DFT results

ErBO$_3$ (erbium borate) (P-1) was studied in PBE0 (remark: 4f levels left out), where its theoretical least direct gap equals 7.70 eV. ZnBe$_3$Se$_4$ (P6$_3$mc) was studied in DFT-r2SCAN, where its density equals 4.58 g/cm³, its energy above competing phases equals 23 meV/atom and its cohesive energy equals 3.77 eV/atom. Within r²SCAN+rVV10, In$_4$Se$_3$S$_2$ (C2/m) is found to have a volume of 24.3 Å³/atom. ordered In$_{0.25}$Ga$_{0.75}$Se (P3m1) (carriers: holes) was studied in a thermal average over PBEsol's bands (fitted to HSE06's, with spin-orbit coupling), where its holes' conductivity mass on HSE06's bands equals 0.420 mₑ. Nb$_2$BSe (P6$_3$/mmc) was studied in DFT-PBEsol, where its bulk modulus equals 186 GPa. LiScIrP (F-43m) was studied in Meep, on r²SCAN with the gap of HSE06, where its wire-grid extinction ratio at 365 nm equals 31.8 dB and its wire-grid transmittance at 365 nm equals 64 %. Within G0W0@r²SCAN, Hf$_8$O$_{15}$ (P1) is found to have a theoretical band gap by G0W0 to which the spectrum is moved of 2.93 eV and a theoretical band gap by G0W0 of 2.93 eV. Within DFT-r2SCAN, Ba$_4$MgTiNb$_2$O$_{12}$ (R-3m) is found to have a shear modulus of 94 GPa and a Young's modulus of 234 GPa. Within DFT-r2SCAN, Mg$_2$AgB$_2$ (R-3m) is found to have a phonon-limited resistivity at 300 K along the best direction in r2SCAN of 7.84 μΩ cm, a ratio of the highest to the lowest resistivity by direction in r2SCAN of 1.20, a phonon-limited resistivity at 77 K by Ziman's formula in r2SCAN of 1.01 μΩ cm, a rise of the phonon-limited resistivity with temperature at 300 K of 0.462 % per K, a Drude lifetime of the electrons at 300 K in r2SCAN of 13.1 fs and a plasma energy in r2SCAN of 6.70 eV. SrCaAlSi$_2$ (Pnma) was studied in DFT-PBEsol, where its bulk modulus equals 58 GPa. LiCaMgAlS$_4$ (Pc) was studied in DFT-r2SCAN, where its density equals 2.07 g/cm³, its energy above competing phases equals 76 meV/atom and its cohesive energy equals 4.29 eV/atom. Within HSE06, on the structure from r²SCAN+U, of the electrons alone, at long wavelengths, Li$_2$HfMoO$_6$ (R3) is found to have a refractive index in HSE06 of 2.171 and a birefringence in HSE06 of 0.003. Within r²SCAN+rVV10, Lu$_2$ZnS$_4$ (Fd-3m) is found to have a theoretical Kane energy of the transition across the least direct gap of 0.53 eV. BaPdSi$_3$ (I4mm) was studied in DFT-r2SCAN, where its theoretical band gap equals 0.00 eV. Within r²SCAN, with HSE06's ε∞, YMnNbO$_6$ (Cm) is found to have a static permittivity of 18.6. RhIrSb$_6$ (C2/m) was studied in DFT-r2SCAN, where its bulk modulus equals 102 GPa.